Y3Cu4Si4 (Immm)
functional: r²SCAN+rVV10
work of adhesion Wad on MgO(001) (r2SCAN+rVV10): 0.86 J/m2
Wad/W_coh with MgO(001) (r²SCAN+rVV10): 0.23